SiHI3 adsorbed on Si-terminated Mo3Si(110) by rev-vdW-DF2 (remark: this method missed its lab check on binding energies) → harmonic free energy of adsorption at 10 Pa (200 °C) -0.95 eV, harmonic free energy of adsorption at 10 Pa (300 °C) -0.68 eV, harmonic free energy of adsorption at 10 Pa (400 °C) -0.42 eV
NH3 on (110)-oriented tetragonal MoSi2 with a mixed Mo/Si terminating layer by rev-vdW-DF2 (remark: this method missed its lab check on binding energies) → harmonic free energy of adsorption at 10 Pa (200 °C) -0.06 eV, harmonic free energy of adsorption at 10 Pa (300 °C) 0.15 eV, harmonic free energy of adsorption at 10 Pa (400 °C) 0.37 eV
SiHCl3 adsorbed on C54-TiSi2(111) with Si termination by optB88-vdW//rev-vdW-DF2 (remark: the same calculation in rev-vdW-DF2 missed its lab check on binding energies; an adsorbed state has a lower form, perhaps behind a barrier; a pose with a barely broken bond is lower; some starts fell apart, so it may be short-lived) → harmonic free energy of adsorption at 10 Pa (200 °C) 0.71 eV, harmonic free energy of adsorption at 10 Pa (300 °C) 0.95 eV, harmonic free energy of adsorption at 10 Pa (400 °C) 1.18 eV
CuI/Cu(111) by RPBE//rev-vdW-DF2 (remark: the same calculation in rev-vdW-DF2 missed its lab check on binding energies) → harmonic free energy of adsorption at 10 Pa (200 °C) -0.53 eV, harmonic free energy of adsorption at 10 Pa (300 °C) -0.29 eV, harmonic free energy of adsorption at 10 Pa (400 °C) -0.05 eV
CH3CH2CHCH2/Mo(110) by optB88-vdW//rev-vdW-DF2 (remark: the same calculation in rev-vdW-DF2 missed its lab check on binding energies) → harmonic free energy of adsorption at 10 Pa (200 °C) -0.48 eV, harmonic free energy of adsorption at 10 Pa (300 °C) -0.20 eV, harmonic free energy of adsorption at 10 Pa (400 °C) 0.09 eV
Al(N(CH3)2)2(dmap) adsorbed on Al/Ni-terminated NiAl(110), dmap: 1-dimethylamino-2-propoxide by r2SCAN+rVV10//rev-vdW-DF2 (remark: the same calculation in rev-vdW-DF2 missed its lab check on binding energies) → harmonic free energy of adsorption at 10 Pa (200 °C) -0.96 eV, harmonic free energy of adsorption at 10 Pa (300 °C) -0.62 eV, harmonic free energy of adsorption at 10 Pa (400 °C) -0.27 eV
AlH3(N(CH3)3) surface species on Co(0001) by optB88-vdW//rev-vdW-DF2 (remark: the same calculation in rev-vdW-DF2 missed its lab check on binding energies) → harmonic free energy of adsorption at 10 Pa (200 °C) -1.44 eV, harmonic free energy of adsorption at 10 Pa (300 °C) -1.18 eV, harmonic free energy of adsorption at 10 Pa (400 °C) -0.92 eV
RuCl3/Ru(0001) by r2SCAN+rVV10//rev-vdW-DF2 (remark: the same calculation in rev-vdW-DF2 missed its lab check on binding energies; some starts fell apart, so it may be short-lived) → harmonic free energy of adsorption at 10 Pa (200 °C) -3.85 eV, harmonic free energy of adsorption at 10 Pa (300 °C) -3.57 eV, harmonic free energy of adsorption at 10 Pa (400 °C) -3.29 eV
CH3C(CH2)OH/Ir(111) by r2SCAN+rVV10//rev-vdW-DF2 (remark: the same calculation in rev-vdW-DF2 missed its lab check on binding energies) → harmonic free energy of adsorption at 10 Pa (200 °C) -0.47 eV, harmonic free energy of adsorption at 10 Pa (300 °C) -0.18 eV, harmonic free energy of adsorption at 10 Pa (400 °C) 0.11 eV
HN(CH3)2 on Si-terminated TiSi(210) (b < c < a setting) by r2SCAN+rVV10//rev-vdW-DF2 (remark: the same calculation in rev-vdW-DF2 missed its lab check on binding energies) → harmonic free energy of adsorption at 10 Pa (200 °C) -0.19 eV, harmonic free energy of adsorption at 10 Pa (300 °C) 0.06 eV, harmonic free energy of adsorption at 10 Pa (400 °C) 0.31 eV
CH2CCHCCH on the Ni/Si-terminated NiSi(010) surface (b < a < c setting) by rev-vdW-DF2 (remark: this method missed its lab check on binding energies) → harmonic free energy of adsorption at 10 Pa (200 °C) -2.83 eV, harmonic free energy of adsorption at 10 Pa (300 °C) -2.49 eV, harmonic free energy of adsorption at 10 Pa (400 °C) -2.15 eV
WOF3/t-WSi2(112) (Si-terminated) by optB88-vdW//rev-vdW-DF2 (remark: the same calculation in rev-vdW-DF2 missed its lab check on binding energies; some starts fell apart, so it may be short-lived) → harmonic free energy of adsorption at 10 Pa (200 °C) -1.86 eV, harmonic free energy of adsorption at 10 Pa (300 °C) -1.56 eV, harmonic free energy of adsorption at 10 Pa (400 °C) -1.26 eV
adsorbed CH2CCH2 on the Si-terminated (011) surface of MnP-type RhSi (axis convention b < a < c) by rev-vdW-DF2 (remark: this method missed its lab check on binding energies) → harmonic free energy of adsorption at 10 Pa (200 °C) -0.44 eV, harmonic free energy of adsorption at 10 Pa (300 °C) -0.16 eV, harmonic free energy of adsorption at 10 Pa (400 °C) 0.11 eV
SiH4* on Si-terminated NiSi2(111) by optB88-vdW//rev-vdW-DF2 (remark: the same calculation in rev-vdW-DF2 missed its lab check on binding energies) → harmonic free energy of adsorption at 10 Pa (200 °C) 0.68 eV, harmonic free energy of adsorption at 10 Pa (300 °C) 0.86 eV, harmonic free energy of adsorption at 10 Pa (400 °C) 1.04 eV
CH3C(CH3)NH/Rh(111) by optB88-vdW//rev-vdW-DF2 (remark: the same calculation in rev-vdW-DF2 missed its lab check on binding energies) → harmonic free energy of adsorption at 10 Pa (200 °C) -0.19 eV, harmonic free energy of adsorption at 10 Pa (300 °C) 0.10 eV, harmonic free energy of adsorption at 10 Pa (400 °C) 0.39 eV
cyclo[CH(SiI3)CHCHCHCH] adsorbed on Si-terminated TaSi2(10-12) by r2SCAN+rVV10//rev-vdW-DF2 (remark: the same calculation in rev-vdW-DF2 missed its lab check on binding energies) → harmonic free energy of adsorption at 10 Pa (200 °C) -0.06 eV, harmonic free energy of adsorption at 10 Pa (300 °C) 0.28 eV, harmonic free energy of adsorption at 10 Pa (400 °C) 0.60 eV
Ir(EtCp)(cod) adsorbed on Al/Ir-terminated IrAl(110), cod: 1,5-cyclooctadiene by r2SCAN+rVV10//rev-vdW-DF2 (remark: the same calculation in rev-vdW-DF2 missed its lab check on binding energies) → harmonic free energy of adsorption at 10 Pa (200 °C) 0.22 eV, harmonic free energy of adsorption at 10 Pa (300 °C) 0.51 eV, harmonic free energy of adsorption at 10 Pa (400 °C) 0.79 eV
CH3OH adsorbed on Si-terminated PtSi(011) (axes b < a < c) by optB88-vdW//rev-vdW-DF2 (remark: the same calculation in rev-vdW-DF2 missed its lab check on binding energies) → harmonic free energy of adsorption at 10 Pa (200 °C) 0.40 eV, harmonic free energy of adsorption at 10 Pa (300 °C) 0.64 eV, harmonic free energy of adsorption at 10 Pa (400 °C) 0.87 eV
CH3CH(CH3)NH2* on Si-terminated CoSi2(111) by rev-vdW-DF2 (remark: this method missed its lab check on binding energies) → harmonic free energy of adsorption at 10 Pa (200 °C) 0.06 eV, harmonic free energy of adsorption at 10 Pa (300 °C) 0.31 eV, harmonic free energy of adsorption at 10 Pa (400 °C) 0.56 eV
AlH3(N(CH3)3) adsorbed on Al-terminated RuAl(100) by optB88-vdW//rev-vdW-DF2 (remark: the same calculation in rev-vdW-DF2 missed its lab check on binding energies) → harmonic free energy of adsorption at 10 Pa (200 °C) -0.65 eV, harmonic free energy of adsorption at 10 Pa (300 °C) -0.37 eV, harmonic free energy of adsorption at 10 Pa (400 °C) -0.08 eV
Al(MeCp)I2 adsorbed on Al/Sc-terminated Al3Sc(111) by optB88-vdW//rev-vdW-DF2 (remark: the same calculation in rev-vdW-DF2 missed its lab check on binding energies) → harmonic free energy of adsorption at 10 Pa (200 °C) -1.22 eV, harmonic free energy of adsorption at 10 Pa (300 °C) -0.95 eV, harmonic free energy of adsorption at 10 Pa (400 °C) -0.67 eV
CHCCHCHCCH/W(110) by rev-vdW-DF2 (remark: this method missed its lab check on binding energies) → harmonic free energy of adsorption at 10 Pa (200 °C) -7.01 eV, harmonic free energy of adsorption at 10 Pa (300 °C) -6.67 eV, harmonic free energy of adsorption at 10 Pa (400 °C) -6.34 eV
EtCpH adsorbed on Si-terminated IrSi(011) (axes b < a < c), EtCpH: 1-ethylcyclopentadiene by r2SCAN+rVV10//rev-vdW-DF2 (remark: the same calculation in rev-vdW-DF2 missed its lab check on binding energies) → harmonic free energy of adsorption at 10 Pa (200 °C) -0.87 eV, harmonic free energy of adsorption at 10 Pa (300 °C) -0.56 eV, harmonic free energy of adsorption at 10 Pa (400 °C) -0.26 eV
AlBr2I* on Al-terminated Al3Ta(110) by r2SCAN+rVV10//rev-vdW-DF2 (remark: the same calculation in rev-vdW-DF2 missed its lab check on binding energies) → harmonic free energy of adsorption at 10 Pa (200 °C) -1.26 eV, harmonic free energy of adsorption at 10 Pa (300 °C) -0.98 eV, harmonic free energy of adsorption at 10 Pa (400 °C) -0.72 eV
chlorine adatom on the silicon-terminated NbSi2(10-12) surface by RPBE//rev-vdW-DF2 (remark: the same calculation in rev-vdW-DF2 missed its lab check on binding energies) → harmonic free energy of adsorption at 10 Pa (200 °C) -2.21 eV, harmonic free energy of adsorption at 10 Pa (300 °C) -2.00 eV, harmonic free energy of adsorption at 10 Pa (400 °C) -1.79 eV
AlHI2 on Al/Co-terminated CoAl(110) by optB88-vdW//rev-vdW-DF2 (remark: the same calculation in rev-vdW-DF2 missed its lab check on binding energies; an adsorbate has partly split; some starts fell apart, so it may be short-lived) → harmonic free energy of adsorption at 10 Pa (200 °C) -1.90 eV, harmonic free energy of adsorption at 10 Pa (300 °C) -1.63 eV, harmonic free energy of adsorption at 10 Pa (400 °C) -1.36 eV
NiCp2 adsorbed on Ni(111) by optB88-vdW//rev-vdW-DF2 (remark: the same calculation in rev-vdW-DF2 missed its lab check on binding energies) → harmonic free energy of adsorption at 10 Pa (200 °C) -0.36 eV, harmonic free energy of adsorption at 10 Pa (300 °C) -0.09 eV, harmonic free energy of adsorption at 10 Pa (400 °C) 0.17 eV
AlH(N(CH3)2)2 adsorbed on Al-terminated Al3Ti(110) by RPBE//rev-vdW-DF2 (remark: the same calculation in rev-vdW-DF2 missed its lab check on binding energies) → harmonic free energy of adsorption at 10 Pa (200 °C) 0.06 eV, harmonic free energy of adsorption at 10 Pa (300 °C) 0.37 eV, harmonic free energy of adsorption at 10 Pa (400 °C) 0.69 eV
CH2CNH on Hf/N-terminated HfN(100) by rev-vdW-DF2 (remark: this method missed its lab check on binding energies) → harmonic free energy of adsorption at 10 Pa (200 °C) -1.15 eV, harmonic free energy of adsorption at 10 Pa (300 °C) -0.87 eV, harmonic free energy of adsorption at 10 Pa (400 °C) -0.59 eV
AlHI2 adsorbate on γ-phase TiAl(110) with Al termination by r2SCAN+rVV10//rev-vdW-DF2 (remark: the same calculation in rev-vdW-DF2 missed its lab check on binding energies; the slab's lower magnetic state isn't used) → harmonic free energy of adsorption at 10 Pa (200 °C) -1.11 eV, harmonic free energy of adsorption at 10 Pa (300 °C) -0.84 eV, harmonic free energy of adsorption at 10 Pa (400 °C) -0.57 eV
cyclo-CH2CH2CH2CH2CH2CH2CHCH adsorbed on Pt(111) by optB88-vdW//rev-vdW-DF2 (remark: the same calculation in rev-vdW-DF2 missed its lab check on binding energies) → harmonic free energy of adsorption at 10 Pa (200 °C) -0.43 eV, harmonic free energy of adsorption at 10 Pa (300 °C) -0.14 eV, harmonic free energy of adsorption at 10 Pa (400 °C) 0.14 eV
CH3 on N/Ti-terminated TiN(100) by rev-vdW-DF2 (remark: this method missed its lab check on binding energies) → harmonic free energy of adsorption at 10 Pa (200 °C) -0.68 eV, harmonic free energy of adsorption at 10 Pa (300 °C) -0.46 eV, harmonic free energy of adsorption at 10 Pa (400 °C) -0.24 eV